Calculated properties

Calculations on BeK$_2$Rb$_2$AsP (space group R3m) with SCAN (remark: doubtful: it includes the strain energy of another functional's geometry) yield a ΔE$_{mix}$ vs. R-3m Rb$_2$K$_2$BeAs$_2$ and R-3m Rb$_2$K$_2$BeP$_2$ of 0.450 meV/atom.
With r2SCAN, we obtain for Al$_2$Ga$_2$Sr$_2$TeS$_7$ (space group Cm) (-1.2% uniaxial strain along [100]) a static dielectric constant ε$_0$ of 9.2.
With r2SCAN, we obtain for AlRuMn (space group P4/nmm) a C33 of 321.1 GPa, a C44 of 193.7 GPa, a Poisson's ratio (Hill) of 0.255, a speed of sound (longitudinal, polycrystalline) of 7.168 km s⁻¹, a transverse sound velocity v$_t$ of the polycrystalline aggregate of 4.109 km s⁻¹ and a Debye temperature from elastic constants of 587.6 K.
Calculations on Cd$_2$Pt (space group Cmcm) with PET-OMAD-S (machine-learned potential) yield a bulk modulus K of 121 GPa.
With SCAN+rVV10, we obtain for BeMg3Te4 (space group Cm) (-1% uniaxial strain along [010]) a volume per atom of 30.2 Å3/atom.
Calculations on PtTi$_3$ (space group Pm-3n) with BLYP yield a density of states within about 0.2 eV of the Fermi energy of 1.389 states/eV per atom.
Calculations on ordered Sn$_{0.25}$Si$_{0.75}$ (space group Pmn2$_1$) with r2SCAN yield a volume per atom of 23.4 Å3/atom.
With optB88-vdW, we obtain for TaNbSi2C4 (space group P3m1) (-1.5% biaxial strain in the (10-10) plane) a density of states within about 0.2 eV of the Fermi energy of 0.364 states/eV per atom.
Calculations on Zn$_2$Ag$_4$ScYSr$_2$ (space group C222) with HSE06 yield a calculated E$_g$ of 0.00 eV.
With MACE-MPA-0 (machine-learned potential), we obtain for PbIrScMg (space group F-43m) (remark: without LO-TO splitting) a highest Γ-point phonon frequency of 257 cm^-1.
With PET-OMat-S (machine-learned potential), we obtain for Hg4S2SeTe (space group C2/m) a formation enthalpy of 0.02 eV per atom.
With SevenNet-0 (machine-learned potential), we obtain for ordered Mg$_{0.8}$Hg$_{0.2}$O (space group I4/m) a bulk modulus K of 150 GPa.
Calculations on ZnPrMg (space group P-62m) with PET-OMat-S (machine-learned potential) yield a formation enthalpy of -0.27 eV per atom.
Calculations on Ga$_2$Ag$_2$SrBa (space group P-3m1) with PBEsol yield a bulk modulus K of 42 GPa.
With HSE06, we obtain for Ni$_2$SrSi$_2$ (space group I4/mmm) a density of states within about 0.4 eV of the Fermi energy of 0.423 states/eV per atom.
With PBEsol, we obtain for Ba2Ag (space group R-3m) a density of states within about 0.2 eV of the Fermi energy of 1.027 states/eV per atom, a ⟨v$_F$⟩ of 3.542 10⁵ m/s, a modulus of rigidity (Hill average) of 4.82 GPa, an E$_{VRH}$ of 12.65 GPa, a C11 of 20.05 GPa and a C12 of 10.35 GPa.